Task: estimate the rev-vdW-DF2 result for the reaction Ru(dmpd)2* → Ru(CH3C(CH)CHC(CH2)CH3)(dmpd)* + H* on Ru(0001) precovered with 7.5 NH per nm² (1.59 nm² cell, dmpd: 2,4-dimethylpentadienyl) (remark: the layer has a lower arrangement that the search missed).
Answer: net Bader charge on the adsorbate in the transition state -0.44 e